When La2BiN (space group P4/nmm) is calculated with r2SCAN+rVV10, the 5d-projected local density of states at the Fermi level per eV per lanthanum atom is 0.039, the 4f-projected local density of states at the Fermi level per eV per lanthanum atom is 0.013, the 6s-projected local density of states at the Fermi level per eV per bismuth atom is 0.00, the 6p-projected local density of states at the Fermi level per eV per bismuth atom is 0.11 and the 2p-projected local density of states at the Fermi level per eV per nitrogen atom is 0.038.
We ran r2SCAN shifted to the HSE06 gap with spin–orbit coupling on AsBiCdSr₂ (space group Cmc2₁, orthorhombic) and found that its zero-frequency electronic refractive index is 3.38, its ion-clamped dielectric constant is 11.5, its refractive index n (λ = 589 nm) is 4.02, its birefringence Δn at long wavelengths is 0.149, its refractive-index anisotropy at 589 nm is 0.284 and its direct absorption onset at α = 1 μm⁻¹ is 0.69 eV.
When As₃Ca₂MnRh₄ (space group P4̄m2, tetragonal) is calculated with r2SCAN, the Ca-site V_zz is 0.73 ×10²¹ V/m², the asymmetry parameter η of the Ca EFG tensor is 0.78, the absolute value of the nuclear quadrupole coupling constant of calcium is 0.718 MHz, the highest nuclear quadrupole resonance frequency of calcium is 0.144 MHz, the Mn-site V_zz is 1.32 ×10²¹ V/m² and the asymmetry parameter η of the Mn EFG tensor is 0.00.
We ran r2SCAN+rVV10 on BaInGeF (space group P4/nmm) and found that its mean atoms-in-molecules (AIM) charge on Ba is 1.54 e, its mean atoms-in-molecules (AIM) charge on In is 0.23 e, its mean atoms-in-molecules (AIM) charge on Ge is -0.90 e and its mean atoms-in-molecules (AIM) charge on F is -0.87 e.
When InNaTe (space group Cmcm, orthorhombic) is calculated with r2SCAN+rVV10, the atomic volume is 31.4 Å³ per atom.
When V2CuAl (space group P4/mmm) is calculated with r2SCAN, the formation enthalpy is -0.23 eV/atom.
We ran r2SCAN+rVV10 on C18H10N2O (space group P-1) and found that its energy above the ground-state hull is 280 meV/atom, its E_coh per atom is 5.57 eV/atom and its volumetric mass density is 1.45 g/cm³.
We ran r2SCAN+rVV10 on C10H14 (space group P21/c) and found that its effective electron mass at 16° to the c direction is 2.4 m_0, its effective electron mass in the b direction is 6.9 m_0 and its m_e* (16° from a*) is 8.0 m_0.
When AgPuTeSe (space group C2/m) is calculated with r2SCAN+rVV10 shifted to the HSE06 gap, the calculated excess of the optical onset over the energy gap is 0.35 eV, the direct absorption onset at α = 10 μm⁻¹ is 2.62 eV, the direct absorption coefficient at 589 nm is 6.6 per μm and the ideal solar conversion efficiency of a 0.5 micron thick PV cell without phonon-assisted absorption is 17.9 %.
We ran r2SCAN on AgCO₃Rb (space group Ibca, orthorhombic) and found that its bandgap (r2SCAN, SOC not included) is 2.75 eV.
When O₆PaRbW (space group Imma, orthorhombic) is calculated with r2SCAN, the electron mass parallel to the a-axis is 0.61 m_0, the electron effective mass along c is 1.2 m_0 and the effective electron mass in the b direction is 2.3 m_0.
We ran r2SCAN+U on BaMn2O(PO4)2 (space group C2) and found that its mean atoms-in-molecules (AIM) charge on Ba is 1.72 e, its mean atoms-in-molecules (AIM) charge on Mn is 1.86 e, its mean atoms-in-molecules (AIM) charge on P is 3.86 e and its mean atoms-in-molecules (AIM) charge on O is -1.46 e.
When BaIrLa (space group R3̄m, rhombohedral) is calculated with r2SCAN+rVV10, the interband contribution to ε_2 at 3 eV is 11 and the interband contribution to ε_2 at 5 eV is 5.0.
We ran r2SCAN+U on Co(SO4)2 (space group P1) and found that its shortest S–O distance is 1.42 angstrom and its shortest Co–O distance is 1.86 angstrom.
We ran r2SCAN+U on O₃TlU (space group Pm3̄m, cubic) and found that its magnetization M is 0.00 μB/atom.
We ran r2SCAN on NOSc₆Sn₂ (space group Fm3̄m, cubic) and found that its λ at the reflectance dip is 600 nm and its minimum reflectance of the dip is 28 %.